DFT results

Zr2Ir3CuSi4 (P-4m2, tetragonal), ε_biax = +3% in the (001) plane
functional: MACE-MPA-0 (machine-learned potential)
energy relative to the unstrained cell: 7.393 meV/atom
mean in-plane stress, positive in tension: 2.935 GPa

La3Cu4In4 (I-43m, cubic)
functional: DFT-LDA
density of states within about 0.4 eV of the Fermi level: 0.559 states/eV per atom

In2Au4SbBi (Cmme, orthorhombic)
functional: rMS-RPBEl
remark: doubtful: it includes the strain energy of another functional's geometry
formation energy: -0.10 eV/atom

AgCuF6 (P312)
functional: rMGGAC
calculated band gap: 0.00 eV

Y2Pd12BiAs (I4/mmm)
functional: DFT (PBEsol)
formation energy: -0.52 eV/atom

AcLaTl2Te3Se (P1, triclinic)
functional: B3LYP
remark: doubtful: it includes the strain energy of another functional's geometry
energy relative to the Pm order: -2.408 meV/atom

MnAl2TiO6 (R3), -1% biaxial strain in the (0001) plane
functional: PBEsol+SOC
remark: not the ground state
net magnetic moment: 0.50 μB/atom

BTe (Fmm2, orthorhombic)
functional: mTASK
median energy of the optical transitions: 5.971 eV